First-principles data

ordered Sn₀.₅Ge₀.₅Se [Pmc2₁], two-dimensional crystal, 1 layer by DFT (LDA) -> directionally averaged hole effective mass (harmonic mean) 0.205 m₀
ordered InAl₀.₇₅Ga₀.₂₅O₃ [R3] by PBE+D3 (remark: doubtful) -> directionally averaged hole effective mass (harmonic mean) 3.102 m₀
Na₂Ba₆BiSbO₁₂ [R3̄] by DFT-PBE -> directionally averaged hole effective mass (harmonic mean) 2.314 m₀
NbMoReS₆ [Cm], two-dimensional crystal, 1 layer by PBE+D3(BJ) -> directionally averaged hole effective mass (harmonic mean) 2.880 m₀